Computed values

crystal & symmetry & system & theory & result \\
\hline
CaCu5-type Cu5Y & - & spin-orbit: if heavy & DFT-r2SCAN & phonon-limited resistivity at 300 K along the best direction 5.48 μΩ cm; ratio of the highest to the lowest resistivity by direction 2.19; phonon-limited resistivity at 77 K by Ziman's formula in r2SCAN, with any correction for spin-orbit coupling 1.50 μΩ cm; rise of the phonon-limited resistivity with temperature at 300 K in r2SCAN, with any correction for spin-orbit coupling 0.355 % per K; Drude lifetime of the electrons at 300 K in r2SCAN, with any correction for spin-orbit coupling 15.4 fs; plasma energy in r2SCAN, with any correction for spin-orbit coupling 6.08 eV \\
NiSmC2 & Amm2 & - & DFT-PBEsol & phonon-limited resistivity at 300 K along the best direction 40.05 μΩ cm; ratio of the highest to the lowest resistivity by direction 2.56; phonon-limited resistivity at 77 K by Ziman's formula 7.21 μΩ cm; rise of the phonon-limited resistivity with temperature at 300 K 0.424 % per K; Drude lifetime of the electrons at 300 K 7.6 fs; plasma energy in PBEsol 3.10 eV \\
Ga2Tc4Nb3 & I4/mmm & - & DFT-PBEsol & phonon-limited resistivity at 300 K along the best direction 12.66 μΩ cm; ratio of the highest to the lowest resistivity by direction 3.52; phonon-limited resistivity at 77 K by Ziman's formula 1.98 μΩ cm; rise of the phonon-limited resistivity with temperature at 300 K 0.376 % per K; Drude lifetime of the electrons at 300 K 18.8 fs; plasma energy in PBEsol 3.96 eV \\
Co2Ni6Zn & Immm & - & DFT-PBEsol & phonon-limited resistivity at 300 K along the best direction 3.03 μΩ cm; mean spin polarisation of a current that phonons alone scatter 94 %; size of the mean spin polarisation of a current that phonons alone scatter 94 %; largest spin polarisation along any direction of a current that phonons alone scatter 96 % \\
Co2Mn & I4/mmm & - & DFT-PBEsol & phonon-limited resistivity at 300 K along the best direction 16.25 μΩ cm; mean spin polarisation of a current that phonons alone scatter 46 %; size of the mean spin polarisation of a current that phonons alone scatter 46 %; largest spin polarisation along any direction of a current that phonons alone scatter 63 % \\
Zr3GeC & Cmcm & spin-orbit: if heavy & DFT-r2SCAN & phonon-limited resistivity at 300 K along the best direction 18.26 μΩ cm; ratio of the highest to the lowest resistivity by direction 2.75; phonon-limited resistivity at 77 K by Ziman's formula in r2SCAN, with any correction for spin-orbit coupling 3.93 μΩ cm; rise of the phonon-limited resistivity with temperature at 300 K in r2SCAN, with any correction for spin-orbit coupling 0.388 % per K; Drude lifetime of the electrons at 300 K in r2SCAN, with any correction for spin-orbit coupling 10.8 fs; plasma energy in r2SCAN, with any correction for spin-orbit coupling 3.83 eV \\
Sc2AsSe & R-3m & - & DFT-PBEsol & phonon-limited resistivity at 300 K along the best direction 16.97 μΩ cm; ratio of the highest to the lowest resistivity by direction 1.17; phonon-limited resistivity at 77 K by Ziman's formula 2.16 μΩ cm; rise of the phonon-limited resistivity with temperature at 300 K 0.376 % per K; Drude lifetime of the electrons at 300 K 12.1 fs; plasma energy in PBEsol 4.77 eV \\
Nb2AlC MAX phase & P63/mmc & - & DFT-r2SCAN & phonon-limited resistivity at 300 K along the best direction 11.89 μΩ cm \\